Computed values

Compound  System  Theory  Remark  O 1s binding energy (referenced to the vacuum level of the adsorbate-free surface, calibrated to one measured line) [eV]  O 1s binding energy shift relative to the substrate peak [eV]
amorphous SiO2 surface at a coverage of 4.1 OH per nm²  surface O atom (bonded to Si, and to Al of the adsorbate; 0.4 Å below the adsorbate-free surface's top heavy atom; one of 3 alike) beside the adsorbed product of the step O-H* + (O)2AlCl* → (O)3Al* + HCl (earlier: AlCl3 monomer binds at O-H and loses Cl as HCl, then the grafted group loses Cl as HCl to another O-H), coverage 0.69 per nm²  PBEsol ΔSCF on r2SCAN+rVV10 geometries  its lab check passed, but had no case like this; one small patch, and a learned potential made the glass; the surface is metastable, as it has a lower form; the product may have lower forms  537.47  -0.69